Simulation summary

Formula; Symmetry; Case; Method; Result
tetragonal CaCoSi; P4/nmm; -; r2SCAN meta-GGA; "weighted surface energy of the Wulff shape 0.83 J/m^2; fraction of the Wulff shape covered by the predominant {hkl} family 53 %; Wulff shape flatness 2.51; elongation of the equilibrium crystal habit 1; sphericity of the Wulff shape 0.79; energy of formation of a 5 nm nanocrystal -0.334 eV per atom"
rhombohedral Cu₂MnN₂; R3̄m; double counting: following, kelvin: 600; r²SCAN+DMFT at 600 K; spectral weight on magnetic ions normalised to the total at the poorer edge of the DMFT energy gap, assigned 0 if there is no gap or a broad band sets it 0.00 %
rhombohedral Ba₃Y₄O₉; R32; (011̄2) slab; r2SCAN meta-GGA; ionization potential 4.1 eV
tetragonal Mg₅Bi₂Te₂; P4₂/nmc; H interstitial; r²SCAN+rVV10, against HSE06's band edges; "donor level below the CBM 0.94 eV; E_A − E_V 0.27 eV; deepest defect level measured from the nearest band edge 0.27 eV; formation energy of H_i⁺ at the VBM 1.24 eV"
orthorhombic Sm₂ReBC; Pnma; (010) slab; r2SCAN meta-GGA; specific surface energy 1.3 J/m^2
rhombohedral Ca₃Ni₂O₆; R3̄c; -; r²SCAN+U+rVV10; "mass per unit volume 4.54 g/cm3; energy above the convex hull of competing phases -18 meV atom⁻¹"
orthorhombic Mg₂Cu; Fddd; -; r2SCAN meta-GGA; "modulus of rigidity (G) 34 GPa; E 85 GPa"
tetragonal CaZn₂Sc₁₁S₁₀; P4/nmm; -; r2SCAN meta-GGA; magnetic moment per atom 0.0 Bohr magnetons per atom
Sr6RhCu5As6; P-62m; -; HSE06 hybrid DFT; "mass per unit volume 5.68 g/cm3; energy above the convex hull of competing phases 39 meV atom⁻¹"
monoclinic FeSi₁₆C₁₅; Cm; -; r2SCAN meta-GGA; computed energy band gap 1.8 eV
MgAs2O4; P42/mbc; -; r2SCAN meta-GGA; formation energy -1.8 eV per atom
hexagonal NiAu₂Tl₃Bi₃; P6̄2m; -; r2SCAN meta-GGA; bulk modulus K 48 GPa